Calculated properties

1. amorphous La0.6Ta0.4O1.9 on GaN: r2SCAN with hybrid band edges (remark: a learned potential made the glass; this method failed a lab check: barrier for electrons) conduction-edge offset (La0.6Ta0.4O1.9 relative to GaN) 1.873 eV
2. crystalline NbZr deposited on Al2O3, with 7 interfacial O atoms per nm²: DFT (r2SCAN) (remark: a learned potential made the glass; this method failed its lab check) EWF 3.489 eV
3. PtAs2(100) covered by BaZrN2(001): r2SCAN+rVV10 work of separation 1.02 J m-2, shortest film–substrate distance 1.93 Å, interface dipole potential -3.75 eV
4. VH2(111) on top of hexagonal ZnS(0001)A: r2SCAN+rVV10 with HSE06 band edges (remark: this method failed a lab check: a barrier's change between two metals on one substrate) n-type SBH 1.49 eV, p-type SBH 1.95 eV
5. P63/mmc MoTe2(0001) on I41/a NbO2(100): r2SCAN+rVV10 work of separation 0.35 J m-2, shortest film–substrate distance 3.26 Å, interface dipole potential 0.34 eV
6. InGaP2(001) covered by VSn2: DFT (r2SCAN) specific interfacial energy 0.77 J m-2
7. K3OI(100) covered by Co2Si(001): r2SCAN+rVV10 (remark: this method failed a lab check: work of separation) work of separation 1.74 J m-2
8. Ga2AsP(001) covered by LaPt2: DFT (r2SCAN) specific interfacial energy 0.04 J m-2
9. VB(010) on top of Y6WO12(11-20): r2SCAN+rVV10 with HSE06 band edges (remark: this method failed a lab check: a barrier's change between two metals on one substrate) n-type SBH 0.24 eV, p-type SBH 4.18 eV
10. monolayer WSe2 on Td-MoTe2: r2SCAN+rVV10 work of separation without relaxation 0.273 J m-2, vertical distance between the monolayer and the surface 3.522 Å, WF of the contact 4.644 eV, vacuum level with the sheet relative to that without it 0.038 eV
11. WSe2(0001) covered by Cu2HgSiTe4(110): r2SCAN+rVV10 work of separation 0.21 J m-2, shortest film–substrate distance 2.47 Å, interface dipole potential 0.59 eV
12. I-42d ZnSnSb2(101) on P42/mnm TiO2(110): r2SCAN+rVV10 work of separation 0.43 J m-2, shortest film–substrate distance 2.00 Å, interface dipole potential -0.47 eV
13. GaSb(001) covered by Rh: DFT (r2SCAN) specific interfacial energy -0.39 J m-2
14. HfNBr/BiTeCl vdW heterojunction: r2SCAN+rVV10 interlayer binding energy 10.98 meV/Å², vertical distance between the layers 3.389 Å, interface dipole energy -0.01 eV
15. In0.4375Al0.1875Ga0.375As0.625P0.375/AlAs on GaAs(001): HSE06 + SOC Ec(AlAs) - Ec(In0.4375Al0.1875Ga0.375As0.625P0.375) 0.099 eV, Ev(In0.4375Al0.1875Ga0.375As0.625P0.375) - Ev(AlAs) 0.396 eV, theoretical band gap of In0.4375Al0.1875Ga0.375As0.625P0.375 1.477 eV, theoretical band gap of AlAs 1.971 eV
16. crystalline Nb3Re on amorphous HfO2 with 4.5 O/nm² between them: r2SCAN with HSE06 band edges (remark: a learned potential made the glass; doubtful) p-type SBH 3.938 eV
17. Cmc21 WP2(010) on P21/m ZrS3(001): r2SCAN+rVV10 (remark: this method failed a lab check: work of separation) work of separation 0.30 J m-2
18. HfSiO4(110) covered by SnO2(101): r2SCAN+rVV10 work of separation 2.18 J m-2, shortest film–substrate distance 1.65 Å, interface dipole potential -0.50 eV
19. ScGe(111) on top of ZrSe2(0001): r2SCAN+rVV10 with HSE06 band edges (remark: this method failed a lab check: a barrier's change between two metals on one substrate) n-type SBH 0.16 eV, p-type SBH 0.69 eV
20. F-terminated diamond(001) covered by Mo: r2SCAN with HSE06 band edges (remark: this method failed its lab check) n-type SBH 0.65 eV, p-type SBH 4.65 eV
21. Cs2PbCl6(110)/rhombohedral InSe(0001) junction: r2SCAN+rVV10 with HSE06 band edges Ev(Cs2PbCl6) - Ev(InSe) -2.37 eV, Ec(Cs2PbCl6) - Ec(InSe) -1.07 eV
22. KPrO2(0001) covered by CeO2(111): r2SCAN+rVV10 work of separation 0.41 J m-2, shortest film–substrate distance 3.04 Å, interface dipole potential 2.81 eV
23. In0.4375Al0.25Ga0.3125As0.625P0.375/In0.3125Al0.0625Ga0.625As0.8125P0.1875 on InP(001): HSE06 + SOC Ec(In0.3125Al0.0625Ga0.625As0.8125P0.1875) - Ec(In0.4375Al0.25Ga0.3125As0.625P0.375) -0.220 eV, Ev(In0.4375Al0.25Ga0.3125As0.625P0.375) - Ev(In0.3125Al0.0625Ga0.625As0.8125P0.1875) -0.194 eV, theoretical band gap of In0.4375Al0.25Ga0.3125As0.625P0.375 1.258 eV, theoretical band gap of In0.3125Al0.0625Ga0.625As0.8125P0.1875 0.843 eV
24. Rb2PtS2(001) covered by Sc2O3(100): r2SCAN+rVV10 work of separation 1.31 J m-2, shortest film–substrate distance 2.60 Å, interface dipole potential 4.46 eV